{"compound": "PtCu2Al3", "space_group": "Cmmm", "method": "HSE06", "computed band gap [eV]": 0.00}
{"compound": "GeSe2", "space_group": "I4/mcm", "method": "r2SCAN", "computed band gap [eV]": 0.00, "measured": "GeSe2 (amorphous): optical gap 2.25 eV"}
{"compound": "Cr6Ta3ZrHf2", "space_group": "Cmmm", "method": "PBEsol", "computed band gap [eV]": 0.00}
{"compound": "Co9NiIr2", "space_group": "P-62m", "method": "r2SCAN+rVV10", "computed band gap [eV]": 0.00}